Computed values

Calculations on interstitial Ag diffusion in monoclinic hafnium(IV) oxide (P21/c) (path: the lowest for long-range travel within one plane, charge +2) with r2SCAN (remark: a rival form or path lies close; the supercell may bias an open shell's anisotropy; not checked against measurements) yield a lowest eigenvalue of the saddle-point elastic dipole tensor relative to the orientation-averaged ground state (positive for lattice expansion) of -1.8 eV, a second-largest eigenvalue of the migration dipole tensor P_sad − ⟨P_gs⟩, ground state averaged over its orientations, positive sign for dilation of 13.1 eV and a highest principal value of the activation elastic dipole tensor (saddle point minus orientation-averaged ground state, positive for expansion) of 19.3 eV.

Calculations on N-vacancy-assisted migration of N-site P in osbornite (titanium(III) nitride) (path: the lowest for long-range travel) with RPBE (remark: a rival form or path lies close; not checked against measurements) yield a lowest eigenvalue of the saddle-point elastic dipole tensor relative to the orientation-averaged ground state (positive for lattice expansion) of 5.4 eV, a second-largest eigenvalue of the migration dipole tensor P_sad − ⟨P_gs⟩, ground state averaged over its orientations, positive sign for dilation of 8.3 eV and a highest principal value of the activation elastic dipole tensor (saddle point minus orientation-averaged ground state, positive for expansion) of 20.9 eV.

With HSE06, we obtain for C migration by the interstitial mechanism in monoclinic ZrO2 (P21/c) (path: the lowest for long-range travel along one line, charge +4) (remark: a rival form or path lies close; not checked against measurements) a lowest eigenvalue of the saddle-point elastic dipole tensor relative to the orientation-averaged ground state (positive for lattice expansion) of -16.3 eV, a second-largest eigenvalue of the migration dipole tensor P_sad − ⟨P_gs⟩, ground state averaged over its orientations, positive sign for dilation of -6.9 eV and a highest principal value of the activation elastic dipole tensor (saddle point minus orientation-averaged ground state, positive for expansion) of 14.4 eV.

Calculations on F migration by the vacancy mechanism in hexagonal La2O3 (P-3m1) (path: the lowest for long-range travel within one plane, on O's site, paired with a vacancy of O, charge +3) with HSE06 (remark: the pair may not be bound; a rival form or path lies close; not checked against measurements) yield a lowest eigenvalue of the saddle-point elastic dipole tensor relative to the orientation-averaged ground state (positive for lattice expansion) of 0.4 eV, a second-largest eigenvalue of the migration dipole tensor P_sad − ⟨P_gs⟩, ground state averaged over its orientations, positive sign for dilation of 3.9 eV and a highest principal value of the activation elastic dipole tensor (saddle point minus orientation-averaged ground state, positive for expansion) of 5.2 eV.

With PBEsol, we obtain for As migration by the vacancy mechanism in C54 TiSi2 (Fddd) (path: the lowest for long-range travel along one line, on Si's site, paired with a vacancy of Si) (remark: a rival form or path lies close; not checked against measurements) a lowest eigenvalue of the saddle-point elastic dipole tensor relative to the orientation-averaged ground state (positive for lattice expansion) of 1.5 eV, a second-largest eigenvalue of the migration dipole tensor P_sad − ⟨P_gs⟩, ground state averaged over its orientations, positive sign for dilation of 3.9 eV and a highest principal value of the activation elastic dipole tensor (saddle point minus orientation-averaged ground state, positive for expansion) of 4.8 eV.

With r2SCAN, we obtain for interstitial H diffusion in zinc-blende ZnTe (path: the lowest for long-range travel, charge -1) (remark: a rival form or path lies close; not checked against measurements) a lowest eigenvalue of the saddle-point elastic dipole tensor relative to the orientation-averaged ground state (positive for lattice expansion) of -6.0 eV, a second-largest eigenvalue of the migration dipole tensor P_sad − ⟨P_gs⟩, ground state averaged over its orientations, positive sign for dilation of -5.9 eV and a highest principal value of the activation elastic dipole tensor (saddle point minus orientation-averaged ground state, positive for expansion) of 9.1 eV.

Calculations on interstitial Pt diffusion in w-aluminium nitride (path: the lowest for long-range travel within one plane, charge 0) with PBEsol (remark: not checked against measurements) yield a lowest eigenvalue of the saddle-point elastic dipole tensor relative to the orientation-averaged ground state (positive for lattice expansion) of -1.3 eV, a second-largest eigenvalue of the migration dipole tensor P_sad − ⟨P_gs⟩, ground state averaged over its orientations, positive sign for dilation of 2.4 eV and a highest principal value of the activation elastic dipole tensor (saddle point minus orientation-averaged ground state, positive for expansion) of 9.2 eV.

With r2SCAN, we obtain for Sn migration by the interstitial mechanism in beta-Ga2O3 (C2/m) (path: the lowest for long-range travel along one line, charge +2) (remark: a rival form or path lies close; not checked against measurements) a lowest eigenvalue of the saddle-point elastic dipole tensor relative to the orientation-averaged ground state (positive for lattice expansion) of -10.4 eV, a second-largest eigenvalue of the migration dipole tensor P_sad − ⟨P_gs⟩, ground state averaged over its orientations, positive sign for dilation of 4.5 eV and a highest principal value of the activation elastic dipole tensor (saddle point minus orientation-averaged ground state, positive for expansion) of 10.5 eV.

Calculations on interstitial Ru diffusion in tetragonal germanium(IV) oxide (path: the lowest for long-range travel along one line, charge +2) with PBEsol (remark: a rival form or path lies close; not checked against measurements) yield a lowest eigenvalue of the saddle-point elastic dipole tensor relative to the orientation-averaged ground state (positive for lattice expansion) of -0.1 eV, a second-largest eigenvalue of the migration dipole tensor P_sad − ⟨P_gs⟩, ground state averaged over its orientations, positive sign for dilation of 10.3 eV and a highest principal value of the activation elastic dipole tensor (saddle point minus orientation-averaged ground state, positive for expansion) of 15.5 eV.

Calculations on interstitial Au diffusion in ordered Hf0.5Zr0.5O2 (Pc) (an ordered alloy, path: the lowest for long-range travel along one line, charge +3) with HSE06 (remark: depends on the cell's size; a rival form or path lies close; not checked against measurements) yield a lowest eigenvalue of the saddle-point elastic dipole tensor relative to the orientation-averaged ground state (positive for lattice expansion) of -17.9 eV, a second-largest eigenvalue of the migration dipole tensor P_sad − ⟨P_gs⟩, ground state averaged over its orientations, positive sign for dilation of -2.3 eV and a highest principal value of the activation elastic dipole tensor (saddle point minus orientation-averaged ground state, positive for expansion) of 11.0 eV.

Calculations on Zr migration by the interstitial mechanism in diamond-cubic Ge (Fd-3m) (path: the lowest for long-range travel, charge +2) with PBEsol (remark: the same calculation in r2SCAN missed its lab check) yield a lowest eigenvalue of the saddle-point elastic dipole tensor relative to the orientation-averaged ground state (positive for lattice expansion) of 3.6 eV, a second-largest eigenvalue of the migration dipole tensor P_sad − ⟨P_gs⟩, ground state averaged over its orientations, positive sign for dilation of 6.0 eV and a highest principal value of the activation elastic dipole tensor (saddle point minus orientation-averaged ground state, positive for expansion) of 6.0 eV.

Calculations on N migration by the interstitial mechanism in zinc-blende GaAs (F-43m) (path: the lowest for long-range travel, charge 0) with PBEsol (remark: the same calculation in r2SCAN missed its lab check) yield a lowest eigenvalue of the saddle-point elastic dipole tensor relative to the orientation-averaged ground state (positive for lattice expansion) of -1.7 eV, a second-largest eigenvalue of the migration dipole tensor P_sad − ⟨P_gs⟩, ground state averaged over its orientations, positive sign for dilation of -0.3 eV and a highest principal value of the activation elastic dipole tensor (saddle point minus orientation-averaged ground state, positive for expansion) of 6.3 eV.

With r2SCAN, we obtain for interstitial Sn diffusion in 4H-carborundum (P63mc) (path: the lowest for long-range travel within one plane, charge +2) (remark: a rival form or path lies close; not checked against measurements) a lowest eigenvalue of the saddle-point elastic dipole tensor relative to the orientation-averaged ground state (positive for lattice expansion) of -8.1 eV, a second-largest eigenvalue of the migration dipole tensor P_sad − ⟨P_gs⟩, ground state averaged over its orientations, positive sign for dilation of -2.4 eV and a highest principal value of the activation elastic dipole tensor (saddle point minus orientation-averaged ground state, positive for expansion) of 20.5 eV.

Calculations on interstitial Zn diffusion in sinoite (disilicon dinitride oxide) (path: the lowest for long-range travel along one line, charge 0) with PBEsol (remark: not checked against measurements) yield a lowest eigenvalue of the saddle-point elastic dipole tensor relative to the orientation-averaged ground state (positive for lattice expansion) of -3.1 eV, a second-largest eigenvalue of the migration dipole tensor P_sad − ⟨P_gs⟩, ground state averaged over its orientations, positive sign for dilation of 1.2 eV and a highest principal value of the activation elastic dipole tensor (saddle point minus orientation-averaged ground state, positive for expansion) of 4.2 eV.

Calculations on interstitial Na diffusion in Cu2O (red copper oxide) (Pn-3m) (path: the lowest for long-range travel, charge +1) with PBEsol (remark: not checked against measurements) yield a lowest eigenvalue of the saddle-point elastic dipole tensor relative to the orientation-averaged ground state (positive for lattice expansion) of -4.0 eV, a second-largest eigenvalue of the migration dipole tensor P_sad − ⟨P_gs⟩, ground state averaged over its orientations, positive sign for dilation of -3.7 eV and a highest principal value of the activation elastic dipole tensor (saddle point minus orientation-averaged ground state, positive for expansion) of 1.7 eV.

With PBEsol, we obtain for interstitial H diffusion in theta-aluminum(III) oxide (path: the lowest for long-range travel along one line, charge +1) (remark: not checked against measurements) a lowest eigenvalue of the saddle-point elastic dipole tensor relative to the orientation-averaged ground state (positive for lattice expansion) of -5.8 eV, a second-largest eigenvalue of the migration dipole tensor P_sad − ⟨P_gs⟩, ground state averaged over its orientations, positive sign for dilation of -0.5 eV and a highest principal value of the activation elastic dipole tensor (saddle point minus orientation-averaged ground state, positive for expansion) of 0.8 eV.